Calculated properties

DFT (PBEsol) predicts that the band of the umbrella of CH3 bonded to N (mixed with the antisymmetric deformation of CH3 bonded to N; 10 modes per cell) at the reacting site after the step Ta(NMe2)5 → Ta(NMe2)4* + NMe2* on clean Ru(0001) (slab model with a cell area of 1.0 nm²) (remark: not checked against measurements; another conformer than in r2SCAN+rVV10; the product may have lower forms) has a per-cell infrared absorption intensity for light polarized normal to the surface of 3.0 km/mol.
RPBE on r2SCAN geometries predicts that one impact of a neutral 25 eV Ar atom on α-cristobalite SiO2(101) with 4.9 single silanols per nm² (incident along the normal, aimed at a point 0.1 Å from the highest Si atom, on a line that passes 0.87 Å from O at the top and 1.68 Å from H 0.1 Å above the top, slab at 0 K, at the moment of the greatest force on the projectile) (remark: not checked against measurements; one trajectory, not a mean) has a PE vs. resting slab + distant projectile of 6.92 eV.
r2SCAN+rVV10 gives a single W adatom on the Cu(100) surface whose outermost layer is one-quarter Ta (remark: this method missed its lab check on metal adatoms; a lower site may have been missed; the added element's arrangement is assumed; one such structure, met by chance) an adsorption energy vs. the gas-phase atom in the incorporated or restructured geometry of -7.604 eV.
transition-state theory on HSE06//r2SCAN+rVV10 with r2SCAN+rVV10's prefactor gives a single Pt adatom on monolayer MoS2 under 1.5% of biaxial tension (remark: the same calculation in r2SCAN+rVV10 missed its lab check on barriers) a per-path rate constant for hopping in the lowest-barrier direction at 25 °C of 15 s⁻¹, a per-path rate constant for hopping in the lowest-barrier direction at 100 °C of 2700 s⁻¹, a per-path rate constant for hopping in the lowest-barrier direction at 250 °C of 1.1e+06 s⁻¹ and a per-path rate constant for hopping in the lowest-barrier direction at 400 °C of 2.9e+07 s⁻¹.
PBE0-D3(BJ)//ωB97X-D3(BJ) gives the gas-phase reaction Hf(CH3O)(MeCp)2(CH3) + Si(NH2)4 → Hf(CH3O)(MeCp)(CH3)(NH2) + Si(NH2)3(cyclo[C(CH3)CHCHCHCH]) (second reactant: a molecular model of an amino group; surface modeled: silicon nitride) (remark: not checked against measurements) a H(products) − H(reactants) at 298 K of 130.9 kJ mol⁻¹.
HSE06 on r2SCAN geometries predicts that an O atom (bonded to 1 In and 2 Ga; 2.15 Å from the defect) at interstitial H (charge +1; as a hydroxyl; nearest metals In at 2.5 Å, In at 2.5 Å, In at 2.6 Å, In at 3.1 Å and Ga at 3.3 Å) in amorphous indium gallium zinc oxide with an atomic ratio of In:Ga:Zn = 3:2:1 (remark: such values missed their lab check; a learned potential made the glass; the sign means little, as η is near 1) has a ¹⁷O quadrupole coupling C_Q (eQV_zz/h) of 4.90 MHz.
optB88-vdW//rev-vdW-DF2 gives CH2CHCHC* on Co(0001) (remark: the same calculation in rev-vdW-DF2 missed its lab check) a formation energy (reference species: CH4(g), H2(g)) of 3.87 eV.
LAK on r2SCAN geometries predicts that an In atom (bonded to 5 O at 2.06 to 2.28 Å) in amorphous In-Ga-Zn oxide (In:Ga:Zn = 10:1:1) (defect-free, quenched sample 7) (remark: such values missed their lab check, which had only other elements; a learned potential made the glass) has a quadrupole coupling constant C_Q of ¹¹⁵In of 217 MHz.
HSE06-D3(BJ)//r2SCAN+rVV10 gives the reaction Al(DME)* + 3 F* → AlF3(DME)(g) (DME = 1,2-dimethoxyethane) at the added Al atom (originally bonded to 5 F) on α-AlF3(01-12) with one added AlF3 unit (1.92 nm² cell) (remark: not checked against measurements; a state may be metastable) an etch product desorption energy of 3.52 eV.
harmonic transition-state theory on optB88-vdW//rev-vdW-DF2 gives the reaction SiH3N(CH3)2* → N(CH3)2* + SiH3* on Si-terminated Mo3Si(110) precovered with 3.7 N(CH3)2 per nm² (periodic surface cell of 1.35 square nanometres) (remark: the same calculation in rev-vdW-DF2 missed its lab check on clean surfaces' barriers; the layer rearranges into a higher form than its reference, and a lower one may exist; the search may have missed a lower arrangement of the layer; may be too fast, as any rise to the separated fragments isn't counted) a log₁₀ of the forward rate constant k_f (s⁻¹) at 200 °C of -3.5, a log₁₀ of the forward rate constant k_f (s⁻¹) at 300 °C of -0.8 and a log₁₀ of the forward rate constant k_f (s⁻¹) at 400 °C of 1.1.
HSE06-D3(BJ)//r2SCAN+rVV10 predicts that the reaction N-H* + ZrCp(NMe2)3 → N-Zr(C5H5)(NMe2)2* + HNMe2 (first ligand exchange) on dimerized silicon (100)-(2×1) whose dimers each carry one hydrogen atom and one NH2 group, the latter always on the same side of the row (computational cell spanning 1.18 nm^2) (remark: its k-points omit Γ, so the gap may be too wide) has a calculated thin-slab band gap including surface states before the reaction of 1.96 eV, an E_HOMO − E_vac of the slab before the reaction step of -4.82 eV, a lowest unoccupied eigenvalue of the slab prior to the step (E_vac = 0) of -2.85 eV, a calculated E_gap (thin slab, incl. surface states, TS) of 1.99 eV, a calculated E_gap (thin slab, incl. surface states, after reaction, any gas product removed) of 1.97 eV and a post-reaction HOMO level of the slab relative to E_vac (any gaseous by-product removed) of -4.41 eV.
PBE0-D3(BJ)/SMD//B3LYP-D4 gives the aqueous reaction CH3C(O)OOH + Si(OH)3(SiH(SiH3)2) → CH3COOH + Si(OH)3(OSiH(SiH3)2) (undissociated solutes at 1 mol L⁻¹ in pure water, no explicit solvent molecules) (remark: checked against only a few measurements) a reaction free energy at 25 °C of -495.8 kJ mol⁻¹.
HSE06 ΔSCF on r2SCAN+rVV10 geometries predicts that a surface In atom (bonded to 2 P, and to F and N of the adsorbate; 0.5 Å below the adsorbate-free surface's top heavy atom) beside reacted NF3 (split into N (on In and P), 2 × F (on P) and F (on In)) on bare InP(110) surface (surface coverage 0.68 nm⁻²) (remark: its lab check passed, but had no case like this; other products may be lower) has an In 3d5/2 core-level shift with respect to the substrate line of 0.15 eV.
DD-r2SCAN predicts that Nb on Ga's site in zinc-blende GaP in F-43m (net spin 1 μB at charge +1 and 2 μB at charge 0) has an ε(+/0) − E_v of 0.50 eV and an E_c − ε(+/0) of 1.85 eV.
TASK gives an O vacancy near the interface of amorphous La2O3 on amorphous HfO2 (5.7 Å into the amorphous La2O3 from interface 1, at a site bonded to 4 La) (remark: one site in one model; a nearby site is lower; a lower state of another sort isn't counted; not converged with the cell's size; the same calculation in HSE06 missed its lab check) an effective correlation energy U (negative for negative-U behavior), charge state 0 of -0.13 eV.
rev-vdW-DF2 gives SiH3Cl adsorbed on the mixed cobalt/silicon-terminated (100) face of CoSi already covered with 3.4 CH2CHCH2 species per square nanometer (periodic surface cell of 1.17 square nanometres) (remark: the layer rearranges into a higher form than its reference, and a lower one may exist; it may split as it lands) a smallest bond length between Si of the adsorbate and Co of the surface of 2.24 Å, a shortest silicon-silicon bond from adsorbate to surface of 2.73 Å, a smallest bond length between H of the adsorbate and Co of the surface of 1.53 Å, a smallest bond length between Cl of the adsorbate and Co of the surface of 2.38 Å, a d_max(Si-H) within the adsorbate of 1.79 Å and a Si-Cl bond length of the adsorbed species of 2.35 Å.